DFT results

## InMe3 adsorbed on hydroxylated α-Al2O3(0001), with 15.3 bridging OH per nm², coverage 0.73 per nm², intact
r2SCAN+rVV10 results
shortest interfacial In-O bond, adsorbate In to substrate O: 2.33 Å
largest change in d(In–C) from the free to the adsorbed molecule: 0.032 Å